First-principles data

r2SCAN meta-GGA run on amorphous InGaZnO4, O atom (bonded to 1 In, 1 Ga and 1 Zn; 3.05 Å from the defect) at interstitial H (charge +1; as a hydroxyl; nearest metals Ga at 2.3 Å, Zn at 2.4 Å, Zn at 2.6 Å, In at 2.8 Å and In at 2.8 Å) (remark: such values missed their lab check; a learned potential made the glass; includes a lasting rearrangement of the glass) finished: ¹⁷O quadrupolar coupling constant C_Q = 5.89 MHz, quadrupolar asymmetry = 0.45
LAK on r²SCAN geometries run on amorphous indium gallium zinc oxide with an atomic ratio of In:Ga:Zn = 1:3:2, O atom (bonded to 1 In and 2 Ga; 2.97 Å from the defect) at an O vacancy holding one H (charge +1; as H on metal; the missing O was bonded to 1 In, 1 Ga and 2 Zn; nearest metals Ga at 1.7 Å, Zn at 2.1 Å, Zn at 2.3 Å, In at 2.8 Å and Ga at 3.5 Å) (remark: such values missed their lab check; a learned potential made the glass) finished: ¹⁷O quadrupolar coupling constant C_Q = 5.15 MHz
HSE06 on r²SCAN geometries run on amorphous In-Ga oxide (In:Ga = 1:1), O atom (bonded to 1 In and 2 Ga at 1.83 to 2.11 Å), defect-free, quenched sample 1 (remark: such values missed their lab check; a learned potential made the glass) finished: ¹⁷O quadrupolar coupling constant C_Q = 6.08 MHz
r2SCAN meta-GGA run on amorphous indium gallium zinc oxide with an atomic ratio of In:Ga:Zn = 1:3:6, O atom (bonded to 1 In and 3 Zn; 2.73 Å from the defect) at an O vacancy holding one H (charge -1; as H on metal; the missing O was bonded to 1 Ga and 3 Zn; nearest metals Zn at 1.4 Å, Zn at 1.4 Å, Zn at 1.6 Å, Zn at 3.4 Å and Zn at 3.4 Å) (remark: such values missed their lab check; a learned potential made the glass; metals trap two of the electrons, and in HSE06 such forms are almost never as stable as charge +1) finished: ¹⁷O quadrupolar coupling constant C_Q = 2.40 MHz, quadrupolar asymmetry = 0.36
r2SCAN meta-GGA run on amorphous indium gallium zinc oxide with an atomic ratio of In:Ga:Zn = 4:2:3, O atom (bonded to 1 In and 2 Zn; 3.53 Å from the defect) at interstitial H (charge +1; as a hydroxyl; nearest metals In at 2.6 Å, In at 2.6 Å, In at 2.7 Å, Ga at 2.8 Å and In at 3.0 Å) (remark: such values missed their lab check; a learned potential made the glass) finished: ¹⁷O quadrupolar coupling constant C_Q = 4.18 MHz, quadrupolar asymmetry = 0.56
LAK on r²SCAN geometries run on amorphous indium gallium zinc oxide with an atomic ratio of In:Ga:Zn = 2:1:2, O atom (bonded to 1 In, 1 Ga and 2 Zn; to 1 In and 2 Zn without the defect; 2.63 Å from the defect) at interstitial H (charge -1; as H on metal; nearest metals In at 1.9 Å, In at 2.0 Å, Zn at 3.1 Å, Zn at 3.3 Å and Zn at 3.5 Å) (remark: such values missed their lab check; a learned potential made the glass; usually not the lowest form at this charge; includes a lasting rearrangement of the glass; the sign means little, as η is near 1) finished: ¹⁷O quadrupolar coupling constant C_Q = -1.32 MHz
r2SCAN meta-GGA run on amorphous indium gallium zinc oxide with an atomic ratio of In:Ga:Zn = 10:1:1, O atom (bonded to 2 In and 1 Ga; 2.96 Å from the defect) at an O vacancy holding one H (charge -1; as H on metal; the missing O was bonded to 2 In and 1 Ga; nearest metals Ga at 2.0 Å, In at 2.7 Å, In at 3.0 Å, In at 3.1 Å and In at 3.4 Å) (remark: such values missed their lab check; a learned potential made the glass; it may ionize in a larger cell; metals trap two of the electrons, and in HSE06 such forms are almost never as stable as charge +1; includes a lasting rearrangement of the glass) finished: ¹⁷O quadrupolar coupling constant C_Q = 4.99 MHz, quadrupolar asymmetry = 0.34
HSE06 on r²SCAN geometries run on amorphous indium gallium zinc oxide with an atomic ratio of In:Ga:Zn = 1:1:2, O atom (bonded to 2 In and 2 Zn; 3.16 Å from the defect) at an O vacancy holding one H (charge +1; as H on metal; the missing O was bonded to 1 In, 1 Ga and 1 Zn; nearest metals Ga at 1.6 Å, In at 2.1 Å, Zn at 2.4 Å, Zn at 3.2 Å and Zn at 3.3 Å) (remark: such values missed their lab check; a learned potential made the glass) finished: ¹⁷O quadrupolar coupling constant C_Q = 2.43 MHz
HSE06 on r²SCAN geometries run on amorphous ternary oxide containing indium and zinc in a mole ratio of 1 to 3, O atom (bonded to 4 Zn; 3.94 Å from the defect) at interstitial H (charge +1; as a hydroxyl; nearest metals Zn at 2.4 Å, Zn at 2.5 Å, Zn at 2.5 Å, Zn at 2.5 Å and In at 2.6 Å) (remark: such values missed their lab check; a learned potential made the glass) finished: ¹⁷O quadrupolar coupling constant C_Q = -2.11 MHz
HSE06 on r²SCAN geometries run on amorphous In-Ga-Zn oxide (In:Ga:Zn = 3:1:2), O atom (bonded to 2 In and 2 Ga at 1.91 to 2.43 Å), defect-free, quenched sample 7 (remark: such values missed their lab check; a learned potential made the glass) finished: ¹⁷O quadrupolar coupling constant C_Q = 4.77 MHz